formula  symmetry  case  method  volume [Å³/atom]
SnGeO2  Cm  -  LDA  15
TiSi  Cmmm, No. 65  -  PET-OMAD-S (machine-learned potential)  14
Ag3Cu2NiSn2  Pmm2, No. 25  biaxially strained by -0.75% in the (001) plane  MACE-MPA-0 (machine-learned potential)  17
ordered NiAs0.5Sb0.5  P-6m2, No. 187  -  PBE+D2  16